First-principles data

WC run on (110)-oriented Ca₂ZnGa₆ surface (C2/m), d_slab = 20.1 Å (remark: doubtful: it includes the strain energy of another functional's geometry) finished: surface energy per unit area = 0.96 J m⁻²
LAK run on (112̄0)-oriented Ba₂TlPCl₂ surface (P6̄m2), d_slab = 8.9 Å (remark: doubtful: it includes the strain energy of another functional's geometry) finished: surface energy per unit area = 0.44 J m⁻²
r2SCAN+rVV10 run on (010)-oriented Ge₂Sb₂SeTe₄ surface (Cm), d_slab = 11.8 Å (remark: doubtful: it includes the strain energy of another functional's geometry) finished: surface energy per unit area = 0.25 J m⁻²
LDA run on (100)-oriented Ag₂CdSiS₄ surface (I4̄2m), d_slab = 8.3 Å (remark: doubtful: it includes the strain energy of another functional's geometry) finished: surface energy per unit area = 0.89 J m⁻²
LDA run on (110)-oriented CoSn₄ surface (Ccce), d_slab = 8.2 Å (remark: doubtful: it includes the strain energy of another functional's geometry) finished: surface energy per unit area = 0.83 J m⁻²
r2SCAN run on (001)-oriented MnNi₃Ga surface (C2/c), d_slab = 8.2 Å (remark: doubtful) finished: surface energy per unit area = 1.74 J m⁻²
HSE06 run on (112̄0)-oriented Sr₂Au₂PAs surface (P6̄m2), d_slab = 6.6 Å (remark: doubtful: it includes the strain energy of another functional's geometry) finished: surface energy per unit area = 0.81 J m⁻²
PBEsol run on (010)-oriented Co₂PtNi₄ surface (Imm2), d_slab = 7.0 Å finished: surface energy per unit area = 2.64 J m⁻²
HSE06 run on (112̄0)-oriented HfPo surface (P6₃/mmc), d_slab = 7.4 Å (remark: doubtful: it includes the strain energy of another functional's geometry) finished: surface energy per unit area = 0.60 J m⁻²
r2SCAN+SOC run on (100)-oriented CsLiCdTe₂ surface (I4̄m2), d_slab = 4.6 Å (remark: doubtful: it includes the strain energy of another functional's geometry) finished: surface energy per unit area = 0.29 J m⁻²
SG4 run on α-YSF (P4/nmm), (100) surface, 14.9 Å film (remark: doubtful: it includes the strain energy of another functional's geometry) finished: surface energy per unit area = 0.80 J m⁻²
MACE-MPA-0 (machine-learned potential) run on Fe4ZnGa (C2/m), (100) surface, 10.5 Å film finished: surface energy per unit area = 2.25 J m⁻²